First-principles data

Task: estimate the SevenNet-l3i5 (machine-learned potential) result for NbCoSi (F-43m).
Answer: polycrystalline longitudinal elastic wave velocity vl 5.861 km/s, transverse sound velocity vt of the polycrystalline aggregate 2.270 km/s and Debye temperature from elastic constants 309.7 K

Q: What does WC give for Sr4CaSnS6 (C2/m) (remark: doubtful)?
A: The me* is 0.45 m₀.

Task: estimate the r2SCAN result for V5CoSi2 (P-4m2).
Answer: ρ_calc 6.241 g/cm^3, average nearest-neighbor distance 2.375 Å, cell parameter a 4.608 Å, c-axis lattice parameter 4.634 Å and mean distance d_avg of the 14 nearest atoms from the Co site 2.685 Å

Q: What does r2SCAN give for CsCuSe (P63/mmc)?
A: The volume is 28.5 Å3/atom.

Q: What does PBEsol give for Al2Ti2O7 (C2/m) (remark: without LO-TO splitting)?
A: The highest phonon wavenumber at q = 0 (without LO–TO splitting) is 957 cm⁻¹.

Q: What does HSE06 give for stannite-type Cu2ZnGeTe4?
A: The calculated bandgap energy is 0.39 eV.

Task: estimate the PET-OMat-S (machine-learned potential) result for Ta7In (Cmmm).
Answer: compression modulus 164 GPa

Q: What does LDA give for Bi2In2Sb2Te9 (C2/m)?
A: The density of states within about 0.4 eV of the Fermi energy is 0.225 states/eV per atom.

Task: estimate the r2SCAN result for Ti4SnSb (P-6m2).
Answer: volume 18.2 Å3/atom

Q: What does r2SCAN give for ZnBi2O6 (C2) (remark: doubtful: the average over energy may be far from the value at the Fermi level itself, and can even change the other way)?
A: The density of states within about 0.2 eV of the Fermi energy is 0.150 states/eV per atom.

Q: What does mBEEF give for BaP2HfO6 (R-3)?
A: The volume is 15.3 Å3/atom.

Q: What does r2SCAN give for HfW2VO8 (C222) (remark: doubtful: a missing or small moment may come from starting with too little spin, or none)?
A: The formation enthalpy is -2.49 eV per atom.

Q: What does EV93 give for ordered Mg0.375Zn0.625S0.75Se0.25 (P3m1) (with the lattice vectors of Cd3Zn5S6Se2)?
A: The calculated bandgap energy is 2.19 eV.

Task: estimate the PBEsol result for Rh5Co (P4/mmm).
Answer: stiffness matrix element C33 422.5 GPa, stiffness matrix element C44 203.3 GPa, largest atomic spin magnetic moment 1.597 Bohr magnetons, Poisson's ratio (Voigt–Reuss–Hill average) 0.254, polycrystalline longitudinal elastic wave velocity vl 6.374 km/s and transverse sound velocity vt of the polycrystalline aggregate 3.662 km/s

Q: What does r2SCAN give for carbon dioxide (C2/c)?
A: The orientationally averaged effective hole mass (harmonic average) is 3.303 m₀.

Task: estimate the MACE-MPA-0 (machine-learned potential) result for ordered CdSe0.125Te0.875 (R3m).
Answer: frequency of the lowest Γ-point optical mode (negative values denote imaginary frequencies) 13.83 cm⁻¹